Compound, Space group, Theory, Calculated Eg^dir [eV]
In4ZnMgO8, F-43m, HSE06@PBE, 3.146